[DFT (r2SCAN)] Sn-doped Σ19 (116)[1-10] symmetric tilt grain boundary of bcc Mo, solute coverage of 1.63 nm⁻² (remark: this method missed its lab check): ΔE_seg of the lowest-energy segregation site vs. the most stable bulk Mo site (negative = favourable) = -1.16 eV
[DFT (r2SCAN)] Sn diffusion along the coincidence interface of Mo(001) with TiN(001), 8:9 lattice match, 45° rotation, strains of -0.7% and -0.7% in TiN (remark: this method missed its lab check; an idealized interface): ΔE for moving the solute from its most stable bulk Mo site to the segregation site (negative = downhill) = -1.32 eV